DFT results

| formula | space group | theory | remark | top optical phonon [cm-1] |
|---|---|---|---|---|
| intermetallic Zr₄NiAg | P4/mcc, No. 124 | PET-OMat-S (machine-learned potential) | without LO-TO splitting | 243 |
| YScCTe | P63mc | PBEsol | without LO-TO splitting | 465 |
| intermetallic Rh₃Ga | Pmmn, No. 59 | PBEsol | without LO-TO splitting | 247 |
| intermetallic Pd₂InGa | P6₃/mmc, No. 194 | PBEsol | without LO-TO splitting | 216 |